Computed values

We ran DFT-PBEsol on monoclinic GeO8Si3 in C2/m, No. 12 (+2% (100) biaxial strain) (remark: without LO-TO splitting) and found that its highest zone-center phonon frequency is 873 cm⁻¹.
We ran PET-OMat-S (machine-learned potential) on tetragonal scandium gallium nitride Sc2GaN3 in I4/mmm, No. 139 (remark: without LO-TO splitting) and found that its highest zone-center phonon frequency is 639 cm⁻¹.